Calculated properties

crystal; space group; system; theory; longitudinal modulus M passed to AMSET [GPa]
Cd2SiS4; I-42m; -; strained cells' stresses (r2SCAN+rVV10); 58
chalcopyrite ZnSiAs2; I-42d; temperature: 600, bands: hse06, carriers: holes, doping: 19; strained cells' stresses (r2SCAN); 142
cristobalite-like GeSe2; I-42d; -; strained cells' stresses (r2SCAN+rVV10); 42
Ag3VO4; C2/c; temperature: 900, carriers: electrons, doping: 19; DFT (r2SCAN); 89